Calculated properties

* Ca2Pt4AuSi3 (P-4m2): r²SCAN formation energy per atom -0.9 eV/atom
* Mg4Ag3Bi (R-3m): r²SCAN formation energy per atom -0.2 eV/atom
* Cs2CN2 (Immm): r²SCAN+rVV10 formation energy per atom -0.6 eV/atom
* FeTiV4O12 (C2): r²SCAN+U formation energy per atom -2.4 eV/atom
* Ag7FeF12 (R-3): r²SCAN+U formation energy per atom -1.5 eV/atom
* V11W2 (R-3m): r²SCAN formation energy per atom 0.0 eV/atom
* La3Rh (Cmcm): r²SCAN formation energy per atom -0.4 eV/atom
* Ti2Mn2RhIrAl2 (P-4m2): r²SCAN formation energy per atom -0.7 eV/atom
* GdAl3C3 (P6_3/mmc): r²SCAN formation energy per atom -0.4 eV/atom
* Ba6PuO8 (Fm-3m): r²SCAN+U formation energy per atom -3.0 eV/atom
* Rh(Se2O5)(SeO4) (Cc): r²SCAN formation energy per atom -0.6 eV/atom
* Ba3CaLa2Cu6O13 (Cm): r²SCAN formation energy per atom -2.1 eV/atom
* K2Au2PaTe4 (C2/m): r²SCAN+rVV10 formation energy per atom -0.9 eV/atom
* Sr2BiF (Cmce): r²SCAN+rVV10 formation energy per atom -2.2 eV/atom
* AcPtH2 (R-3m): r²SCAN formation energy per atom -0.8 eV/atom
* Sr2LuCrO6 (C2/m): r²SCAN+U formation energy per atom -2.9 eV/atom
* PbMg(SO4)2 (C2/m): r²SCAN formation energy per atom -1.9 eV/atom
* La2Ru5B4 (Fmmm): r²SCAN formation energy per atom -0.5 eV/atom
* BaCeAgSe2S (Cmcm): r²SCAN+rVV10 formation energy per atom -1.9 eV/atom
* ScZr2Ru2 (Cmcm): r²SCAN formation energy per atom -0.6 eV/atom
* Ru4Ir5 (I4/mmm): r²SCAN formation energy per atom 0.0 eV/atom
* ZnInGaTe4 (I-4): r²SCAN+rVV10 formation energy per atom -0.5 eV/atom
* Cu2V3(P5TeO20)(PO4) (P1): r²SCAN+U formation energy per atom -2.2 eV/atom
* Ca2Zn7Ga (P-4m2): r²SCAN formation energy per atom -0.3 eV/atom
* MgMnGe (Pnma): r²SCAN formation energy per atom -0.3 eV/atom
* V3Mo5 (Im-3m): r²SCAN formation energy per atom -0.1 eV/atom
* Mn4NiAl5 (P4/mmm): r²SCAN formation energy per atom -0.4 eV/atom
* YbOsO3 (Cmcm): r²SCAN formation energy per atom -2.1 eV/atom
* Li3Cr2O5 (P-1): r²SCAN+U formation energy per atom -2.3 eV/atom
* La2Pt4ZnSi3 (P-4m2): r²SCAN formation energy per atom -1.1 eV/atom
* KCuPu2Te4 (Cmcm): r²SCAN+rVV10 formation energy per atom -1.2 eV/atom
* C7H13IO5 (C2): r²SCAN+rVV10 formation energy per atom -0.4 eV/atom